DFT results

TiNb2WN4 in P3m1 by LDA (VWN) -> N(E) within ~0.2 eV of E_F 0.292 states/eV per atom